Computed values

Q: What does PBEsol give for ZnCdSiGeO6 (space group R3)?
A: The average electron effective mass is 0.24 m_0.

Q: What does r²SCAN+rVV10 give for ordered Mo0.25W0.75Te2 (space group Pm, monoclinic)?
A: The density of states within about 0.4 eV of the Fermi energy is 0.274 states/eV per atom.

Task: estimate the PBE result for a substitutional Si impurity at the As site in thortveitite-type magnesium pyroarsenate (substitution level 1/6).
Answer: substitutional energy -2.71 eV

Q: What does LDA give for the (11-20) surface of AgCuAl3 (space group P3m1) (6.3 Å film)?
A: The WF is 4.67 eV.

Task: estimate the PBE result for zinc-blende indium nitride.
Answer: shear modulus (VRH average) 51.40 GPa, Hill Young's modulus EH 135.0 GPa, elastic tensor component C11 157.7 GPa, elastic tensor component C12 102.1 GPa, elastic tensor component C44 77.52 GPa and VRH Poisson's ratio 0.313

Q: What does PBE+D3(BJ) give for a neutral N vacancy (next to 1 Ga and 3 In) in In3AlGa2N6 (space group P31m) (36-atom cell, from the pure elements) (remark: doubtful: it includes the strain energy of another functional's geometry)?
A: The defect formation energy is 1.22 eV.

Task: estimate the PBEsol result for a neutral N vacancy (site 2 of 2) in CHfN2Ti2 (space group Imm2, orthorhombic) (30-atom cell, chemical potentials of the pure elements).
Answer: defect formation energy 2.78 eV

Q: What does PBE give for a neutral C vacancy (5-fold site) in rhombohedral aluminum carbide (28-atom host supercell, C-rich regime)?
A: The defect formation energy is 2.83 eV.

Q: What does PBEsol give for a neutral Sn-on-Mg antisite defect in L12 Mg3Sn (32-atom host supercell, Sn-rich regime) (remark: doubtful)?
A: The defect formation energy is -0.30 eV.

In experiments on Co (β (HCP), P63/mmc), the mean surface energy is 2.1 J/m².
Q: What does r2SCAN give for hcp cobalt(10-10) (space group P6_3/mmc, hexagonal) (film thickness 12.8 Å) (remark: doubtful: it includes the strain energy of another functional's geometry)?
A: The surface energy σ is 2.39 J m-2.

Task: estimate the PET-MAD-S 1.6 (machine-learned potential) result for Y6Cd2AlGaS14 (space group P3).
Answer: E_form -1.85 eV/atom

Q: What does SevenNet-l3i5 (machine-learned potential) give for Co2Ge3Ni2SiV4 (space group Fmm2, orthorhombic)?
A: The aggregate shear-wave velocity VS is 2.291 km s⁻¹ and the Debye temperature ΘD from the average sound velocity is 320.7 K.

Q: What does PBE+D3(BJ) give for a sheet of ZrSSe (space group P3m1) (2 layers)?
A: The E_vac − E_VBM is 5.74 eV.

Task: estimate the PBEsol result for a substitutional Pb impurity at the Mg site in eta-MgZn2 (substitution level 1/12).
Answer: lattice parameter a 5.155 Å, cell parameter along the c axis 8.442 Å, mean dopant-site bond length (CN = 16) 3.115 Å and change in average atomic volume 1.987 %

Task: estimate the PBEsol result for a (110) slab of zinc selenide (ZnSe) (approximately 8 Å thick, with Te on the outermost Se sites).
Answer: E_vac − E_VBM 5.04 eV

Q: What does LDA give for a substitutional vanadium impurity at the Hf site in Ba3Hf2O9Zr (space group P4/mmm, tetragonal) (substitution level 1/4)?
A: The maximum spin magnetic moment on a single atom is 0.864 μB.

Q: What does PBEsol give for O4TiV (space group Cmmm, orthorhombic)?
A: The density of states within about 0.4 eV of the Fermi energy is 0.436 states/eV per atom, the near-EF spin polarization is 90.11 % and the maximum spin magnetic moment on a single atom is 0.923 μB.

Q: What does PET-OMAD-S (machine-learned potential) give for AsGa3P2(100) (space group Imm2, orthorhombic) (film thickness 5.8 Å)?
A: The surface energy σ is 0.83 J m-2.

Task: estimate the PBEsol result for ordered Ga0.5Al0.5As(010) (space group Pmc2_1, orthorhombic) (film thickness 13.8 Å).
Answer: surface energy σ 0.71 J m-2

Task: estimate the SevenNet-0 (machine-learned potential) result for ordered Hf0.5Zr0.5N(110) (space group P4/mmm, tetragonal) (film thickness 9.1 Å).
Answer: surface energy σ 0.97 J m-2

Task: estimate the PBEsol result for a neutral Si vacancy (site 1 of 4) in SnSi4C5 (space group P3m1) (30-atom cell) (remark: doubtful: the moment doesn't fit the electron count, so bands are partly filled on this k-mesh).
Answer: M_tot per cell 1.267 μB and maximum spin magnetic moment on a single atom 0.238 μB

Task: estimate the PBE result for a substitutional In impurity at the Zn site (site 3 of 3) in LaPd5YZn5 (space group P3m1, trigonal) (substitution level 1/15).
Answer: density of states within about 0.4 eV of the Fermi energy 0.426 states/eV per atom

Q: What does MACE-MPA-0 (machine-learned potential) give for a 2D slab of ordered W0.5Mo0.5Te2 (space group Cm, monoclinic) (1 ML) (remark: doubtful: it includes the strain energy of another functional's geometry)?
A: The E_form is -0.20 eV/atom.

Task: estimate the rev-vdW-DF2 result for a 2D slab of PtSe8Sn3 (space group C2/m, monoclinic) (2 layers thick).
Answer: E_vac − E_VBM 5.88 eV